At the r²SCAN+rVV10 level, Ru(EtCp)2 adsorbed on fluorinated bixbyite In2O3(111), with 3.4 bridging F per nm² (not dissociated, surface concentration 0.56E14 cm-2) shows a shortest bond from adsorbate C to surface In of 2.85 Å, a largest change in Ru-C bond length on adsorption of -0.037 Å and a largest change in C-C bond length on adsorption of 0.014 Å.